First-principles data

We ran PBEsol+DMFT on cubic Nb$_6$PtAl intermetallic [Pm$\bar{3}$] and found that its largest lasting moment of a d shell in the paramagnet is 0.187 μB and its largest instantaneous moment of a d shell is 1.744 μB.
When a (110)-oriented slab of palladium indium antimonide (Pd$_3$In$_2$Sb) (approximately 12 Å thick, indexed in the ordered unit cell, with Tl on the outermost In sites) is calculated with r2SCAN, the density of states within about 0.2 eV of the Fermi level is 0.411 states/eV per atom.
We ran PBEsol+U+SOC on a sheet of CrAlSe3 [P21/m] (1 layer) and found that its largest spin moment on one atom is 3.261 μB and its largest orbital moment on one atom, in size is 0.004 μB.
We ran HSE06 on Zr substituting for Ti in tetragonal TiIrCo$_2$ intermetallic [P4/mmm] (substitution level 1/8) and found that its density of states within about 0.4 eV of the Fermi level is 0.520 states/eV per atom.
We ran HSE03 on the (010) surface of orthorhombic calcium magnesium oxide (Ca$_2$MgO$_3$) [Immm] (film 11.6 angstroms in thickness) (remark: doubtful: it includes the strain energy of another functional's geometry) and found that its surface energy is 0.67 J/m².
When Co substituting for In in trigonal InSiTe$_3$ [P$\bar{3}$1m] (substitution level 1/6) is calculated with TASK, the calculated widest gap near the Fermi level is 0.989 eV and the calculated gap between filled and empty levels is 0.989 eV.
When Cu2Au6In [Immm] is calculated with PBEsol (remark: doubtful: the cell and its end members may not have kept one structure), the energy of mixing from Cu8In and Au8In in the I4/mmm structure is -17.09 meV/atom.
When Sb substituting for Se (next to 2 Hg and 2 Zn) in monoclinic HgZn$_2$SSe$_2$ [Cm] (substitution level 1/12) is calculated with r2SCAN (remark: doubtful), the net spin moment of the cell is 0.333 μB and the largest spin moment on one atom is 0.074 μB.
We ran r2SCAN on a neutral Sr vacancy defect in tetragonal SrMg$_2$Rh$_2$ intermetallic [P4/mbm] (30 atoms per supercell, pure elements as reference) and found that its formation energy is 1.07 eV.
When a neutral O interstitial in Rb2HgC4N4 [I41/amd] (44-atom cell) is calculated with HSE06, the calculated widest gap near the Fermi level is 3.665 eV, the calculated gap between filled and empty levels is 3.496 eV and the net spin moment of the cell is 2 μB.
When HgMnF6 [C2/m] is calculated with HSE06+D3(BJ), the largest spin moment on one atom is 2.897 μB.
When EuCuGa3 [I4mm] is calculated with HISS (remark: not the ground state), the density of states within about 0.2 eV of the Fermi level is 0.284 states/eV per atom, the spin polarisation near the Fermi level is 2.72 % and the largest spin moment on one atom is 6.942 μB.
When a neutral In vacancy (site 1 of 3) in In3NAsSb [Cm] (36-atom cell, from the pure elements) is calculated with r2SCAN+D3(BJ), the formation energy is 1.55 eV.
We ran HSE06 on the (100) surface of orthorhombic cesium gallium bromide (CsGaBr$_4$) [Pnma] (film 12.2 angstroms in thickness) and found that its surface energy is 0.05 J/m².
We ran rev-vdW-DF2 on a sheet of Sb4SeTe5 [P2/m] (1 layer) and found that its electron affinity is 4.54 eV.
When trigonal Fr$_4$K$_2$ICl$_5$ [P$\bar{3}$m1] is calculated with PET-MAD-S 1.6 (machine-learned potential), the volume is 42.1 Å³ per atom.